PET-OMat-S (machine-learned potential) gives Al2CoIr2FeZr2 (P-4m2, tetragonal) (+1% strain applied along the [001] axis) a cell volume per atom of 15 Å^3/atom.

SOGGA predicts that ZnIn2SnSb4 (Fmm2) has a reflectivity at 589 nm of 41.56 %, a real refractive index (589 nm) of 3.835, an optical constant k at λ = 589 nm of 1.695, a real refractive index (193 nm) of 0.746 and an optical constant k at λ = 193 nm of 2.030.

HSE06+D3 predicts that N (Immm) (at 1.5 GPa) (remark: doubtful: two programs disagree under rev-vdW-DF2) has a conduction-band effective mass of 1.69 m0.

r2SCAN gives In3Al3N3P2As (P1, triclinic) (remark: doubtful: the result may have an error that comes from the set-up or the analysis) a mean first-shell distance ⟨R⟩ for the In site of 2.301 angstrom.